First-principles data

r2SCAN+rVV10 predicts that the reaction O-H* + WF6 → O-WF5* + HF (first ligand exchange) on GaN(0001) with OH on 75% and H2O on 25% of the top-layer Ga atoms (A = 1.05 nm² per surface cell) (remark: this method missed its lab check on barriers; a higher saddle may lie on the way; other bonds change too; the polar slab has an unscreened field) has a forward reaction barrier from the adsorbed state of 1.04 eV, an E_TS − E(separated reactants) of -0.67 eV, an E_b,rev from an intermediate state of 1.05 eV and an E_a,overall incl. desorption (largest energy increase from any state to a later one) of 1.04 eV.
DD-r2SCAN predicts that a pair made of aluminum replacing silicon and tin replacing silicon in quartz (silica) (P3221, #154) (total magnetic moment 0 μB for q = -1 and 1 μB for q = -2) (remark: the same atoms are lower as another defect; the pair isn't bound at some charges) has a double acceptor level (-/2-) above E_v of 9.16 eV and a double acceptor level (-/2-) below E_c of 1.42 eV.
RPBE//rev-vdW-DF2 predicts that the reaction SiH2I2* → SiHI2* + H* on Si-terminated tetragonal MoSi2(112) precovered with 14.5 F per nm² (1.24 nm² cell) (remark: the layer has a lower arrangement that the search missed; the surface itself rearranges; the layer rearranges into a higher form than its reference, and a lower one may exist; may include a further rebuilding of the surface; the clean surface was searched harder than the layer; it binds differently on the clean surface) has a change in transition-state energy from the clean surface, with both energies relative to the gas of 1.87 eV.
r2SCAN with HSE06 band edges gives niobium replacing aluminum in InAl3As4 (P-43m, #215) (atomically ordered alloy, each species in equilibrium with its pure elemental phase) (remark: not checked against measurements) a defect formation energy at mid-gap of 2.02 eV and a stable charge state q at midgap E_F of 0.00 e.
RPBE//rev-vdW-DF2 gives the reaction Ru(Me-amd)2(CO)2* → Ru(Me-amd)(CO)2* + Me-amd* on Ru(10-15) precovered with 1.8 Me-amd per nm² (1.69 nm² cell, Me-amd: N,N'-dimethylacetamidinate) (remark: the barrier may be far too high, as the path may not begin at the reactant's lowest pose; the top lies below the separated reactants or products) an E_a,app (from the gas-phase reactant) of 0.92 eV.
transition-state theory on PBEsol with r2SCAN+rVV10's prefactor predicts that a single In adatom on Rh(100) (remark: the same calculation in r2SCAN+rVV10 missed its lab check on barriers) has a k_hop per path along the easiest direction (T = 25 °C) of 1600 s⁻¹, a k_hop per path along the easiest direction (T = 100 °C) of 120000 s⁻¹, a k_hop per path along the easiest direction (T = 250 °C) of 1.7e+07 s⁻¹ and a k_hop per path along the easiest direction (T = 400 °C) of 2.6e+08 s⁻¹.
B2GP-PLYP-D3(BJ)//ωB97X-D3(BJ) predicts that dissociative attachment of an electron to an isolated ScCl2(NiPr2) molecule to give atomic chlorine and the rearranged anion ScCl(NiPr2)⁻ (remark: not checked against measurements) has a minimum energy thermochemically required for the reaction at 0 K of 4.67 eV.
PBEsol with a finer k-mesh on r2SCAN+rVV10 geometries gives a polar tetragonal (P4mm) KNbO3(001) slab between the (001) faces of two short-circuited iridium electrodes (16 cation planes from NbO2 at the bottom to KO at the top, Ir (fcc) strained to the film's in-plane cell, sharp-interface monodomain model, P directed bottom to top after flipping spontaneously) (remark: the same calculation in HSE06 missed its lab check; sensitive to the k-mesh; a band edge is near the Fermi level in r2SCAN+rVV10, so carriers may spill into the film) an electron barrier height for polarization directed away from the interface of 0.12 eV, an electron Schottky barrier height with polarization pointing toward the interface of -0.06 eV, a φ_Bp at the interface where P points from the electrode into the film of 1.43 eV and a Φ_p (P pointing toward the interface) of 1.61 eV.
HSE06 hybrid DFT predicts that sulfur replacing silicon in zinc-blende SiGe (F-43m, #216) (an ordered alloy, charge +1, spin 1/2, about Td symmetry, nucleus: Ge with 4 Si at 2.39 to 2.40 Å, 3.93 Å from the atom with the most spin, mean of 12 alike) (remark: the isotropic part lacks core polarization) has an isotropic hyperfine coupling A_iso of the ⁷³Ge nucleus of -1.88 MHz and a ⁷³Ge axial hyperfine parameter b (defined by A∥ = a + 2b) of -0.10 MHz.
RPBE on r2SCAN geometries predicts that V on W's site in W2C (P-31m) (remark: not checked against measurements) has a solution energy of V relative to bulk V and bulk W of -1.03 eV.
B2GP-PLYP-D3(BJ)//ωB97X-D3(BJ) gives the gas-phase dissociative ionization e⁻ + Fe(CO)3(py) → Fe(CO)2(py) + CO⁺ + 2 e⁻ (py: pyridine) (remark: not checked against measurements; spin-contaminated) a minimum energy thermochemically required for the reaction at 0 K of 15.98 eV.
r2SCAN meta-GGA predicts that interstitial H in CaF2 (Fm-3m) (net spin 0 μB at charge +1 and 1 μB at charge 0) (remark: one charge is never the lowest (negative U); such values missed their lab check) has a Franck–Condon relaxation energy in charge state +1 after a vertical transition from charge state 0 of 5.41 eV.